DFT results

amorphous-phase Ga2O3, O atom (neighbours Ga at 1.85 Å (which has 4 O), Ga at 1.97 Å (5 O), Ga at 1.99 Å (5 O); 1.47 Å from the defect) at an O vacancy (charge +1; the missing O was bonded to 3 Ga; nearest metals Ga at 1.7 Å, Ga at 2.1 Å, Ga at 2.4 Å, Ga at 3.2 Å and Ga at 3.4 Å); r2SCAN (remark: not checked against measurements; a learned potential made the glass; this form is never the stable one in HSE06); isotropic ¹⁷O hyperfine constant a_iso: -107 MHz; ¹⁷O hyperfine tensor eigenvalue closest to zero: -94.0 MHz; principal ¹⁷O HFCC (middle in magnitude): -95.0 MHz; largest-magnitude principal component of the oxygen-17 hyperfine interaction: -133 MHz
LaIr4B4 (P4_2/n), r2SCAN-optimized geometry; HSE06; a-axis ρ₀λ figure of merit in the constant-mean-free-path approximation: 73.3 ×10⁻¹⁶ Ω m²; ρ₀λ product along c (constant mean free path approximation): 15.3 ×10⁻¹⁶ Ω m²; resistivity scaling figure of merit ρλ (constant-λ approximation, from orientation-averaged σ): 32.4 ×10⁻¹⁶ Ω m²
silicon (100)-(2×1) surface, dimer dangling bonds each saturated by one H, reaction Si-H* + HfBr4 → Si-HfBr3* + HBr (ligand exchange on a hydrogen-ended surface), periodic surface cell, 1.18 nm²; rev-vdW-DF2//r²SCAN+rVV10 (remark: not checked against measurements); E_ads before reaction (negative = bound): -0.43 eV; energy of reaction between isolated reactants and isolated products: 1.32 eV; reaction energy to the adsorbed product state, referenced to the separated reactants, before desorption: 1.00 eV; energy required to desorb the gaseous product: 0.32 eV
reaction Ru(tmm)(CO)3* + O* → Ru(CO)3* + CH2C(CH2)CH2O* on Ru(0001), tmm: trimethylenemethane; harmonic transition-state theory on r²SCAN+rVV10//rev-vdW-DF2 (remark: the same calculation in rev-vdW-DF2 missed its lab check on barriers; DFT didn't follow the whole path); lg(kf/s⁻¹) at 200 °C, site-normalised, unit coverages: -7.6; lg(kf/s⁻¹) at 300 °C, site-normalised, unit coverages: -4.0; lg(kf/s⁻¹) at 400 °C, site-normalised, unit coverages: -1.4; log10(k_rev/s⁻¹) at 300 °C, per site at unit coverages: -2.7
gas-phase dissociative electron attachment e⁻ + GeH2(OMe) → GeH(OMe) + H⁻; B2GP-PLYP-D3(BJ)//ωB97X-D3(BJ) (remark: not checked against measurements); 0 K thermochemical threshold energy: 1.20 eV
a shorted capacitor of polar (Pca21) Hf0.5Zr0.5O2 (001) on Ti-ended TiN(111) and under W(110), 8 cation planes thick, ordered alloy, rock-salt TiN and bcc W strained to fit the film, abrupt single-domain model, polarization counted from cubic fluorite, polarized toward the top interface, at the interface that the polarization points away from; r²SCAN+rVV10 (remark: not checked against measurements); areal density of Hf(film)–Ti(electrode) contacts: 13.9 per nm²; shortest contact distance between film Hf and electrode Ti atoms: 2.96 Å; average contact length d_avg from hafnium in the film to titanium in the electrode: 3.48 Å
gas-phase reaction SiBr2I2 → SiBr2I + I; a collision-limit estimate on CCSD(T)//PBE0-D3(BJ) with Lindemann falloff (remark: not checked against measurements); log10 of the upper-bound first-order rate constant (s⁻¹) at 300 °C under 100 Pa of N2: -10.0
dissociation of adsorbed CH3CHCH2 into adsorbed CH2CHCH2 and H on Mo(111); rev-vdW-DF2 (remark: not checked against measurements); ΔrE for separately adsorbed species: -0.27 eV
nitrogen substituting for oxygen in amorphous indium zinc oxide with In:Zn = 2:1, 4-fold O site, pre-defect distances 1.94/2.03 Å to Zn and 2.19/2.20 Å to In; DD-PBE0 (remark: a learned potential made the glass; not checked against measurements, and a related check on crystals missed; a single hole may be bound too weakly; one site in one model); correlation energy U including structural relaxation: -0.14 eV
polar o-ZrO2 with 6.25% of the cations replaced by Gd and 1.56% of the O sites left vacant as compensation, (001) film, εxx = εyy = -1%, single SQS cell (Zr30Gd2O63); r²SCAN+rVV10; theoretical density: 6.206 g/cc; effective phonon frequency of the polar modes: 290 cm⁻¹
alpha-aluminum(III) oxide, (C_Al + C_Al) complex, Ci-symmetric center with net charge +2; PBEsol at r²SCAN's lattice; average C–O distance over 2 neighbors for the second of the defect's two C atoms: 1.293 Å; average C–O bond length over 2 bonds to one of the two C atoms in the defect: 1.293 Å
amorphous WO3 slab with a surface OH density of 4.1 per nm², modeling the native oxide on tungsten, reaction O-H* + HfCl4 → O-HfCl3* + HCl at a full inhibitor layer of acetic acid (bound by AcOH + OH* → C2H3O2* + H2O; 3.4 per nm²), 10 Pa gas pressure, 1.46 nm² cell; transition-state theory on rev-vdW-DF2//r²SCAN+rVV10 (remark: not checked against measurements; from a constrained structure, not a true saddle; one patch of a glass that a learned potential made; with estimated vibrations); Arrhenius activation energy for reaction from the adsorbed state (250 °C): 1.58 eV; log10 of the rate constant from the adsorbed state in s⁻¹ at 250 °C: -1.6; lg(k_rev/s⁻¹), T = 250 °C: 3.5; lg of the reactive collision probability at the surface at 250 °C: -9.4
an 8-layer stack of MoS2 in AbA BcB CaC AbA BcB CaC AbA BcB stacking, sites lettered from the bottom, anions in capitals; rev-vdW-DF2 (remark: not checked against measurements); vertical distance between the adjacent surface atomic planes of layers 1 and 2, counted from the bottom: 3.015 Å; vertical distance between the adjacent surface atomic planes of layers 2 and 3, counted from the bottom: 3.015 Å; vertical distance between the adjacent surface atomic planes of layers 3 and 4, counted from the bottom: 3.016 Å; vertical distance between the adjacent surface atomic planes of layers 4 and 5, counted from the bottom: 3.015 Å; vertical distance between the adjacent surface atomic planes of layers 5 and 6, counted from the bottom: 3.016 Å; vertical distance between the adjacent surface atomic planes of layers 6 and 7, counted from the bottom: 3.015 Å
platinum(100) surface (Fm-3m), topmost Pt site, optimized 1×1 slab, 15.8 Å thick, cut between layers with spacing d = 1.97 Å; r2SCAN (remark: a lower, probably false magnetic state was set aside); outward displacement from the ideal bulk position: -0.07 Å; displacement parallel to the surface from the ideal bulk site: 0.00 Å; Bader charge: -0.06 e; closest Pt–Pt separation: 2.745 Å
amorphous oxide of In and Zn in the atomic ratio 1:3, O atom (bonded to 2 In and 2 Zn; 3.19 Å from the defect) at interstitial H (charge -1; as a hydroxyl; nearest metals In at 2.4 Å, Zn at 2.5 Å, Zn at 2.6 Å, Zn at 2.8 Å and Zn at 2.9 Å); r2SCAN (remark: not checked against measurements; a learned potential made the glass; it may ionize in a larger cell; metals trap two of the electrons, and in HSE06 such forms are almost never as stable as charge +1; includes a lasting rearrangement of the glass; without the cell's charged background, about 0.2 eV higher per unit of positive charge; with the core hole its sign may differ); O 1s XPS binding energy shift (initial-state approximation) referenced to the mean of all O sites in the defect-free film: 0.24 eV; O 1s binding energy shift in the initial-state approximation, relative to the same atom without the defect: -0.09 eV
wurtzite AlN (P63mc), Ge on N's site, net spin 1 μB at charge +4 and 2 μB at charge +3; HISS + one-dimensional multiphonon theory with HSE06 coupling (remark: one charge is never the lowest (negative U); an unsure charge correction; from an extrapolated curve; the repulsion is overstated; depends on where the coupling is taken; such values missed their lab check badly, and real capture can be far faster); direct multiphonon hole capture cross-section at room temperature, charge state +3: 4e-22 cm²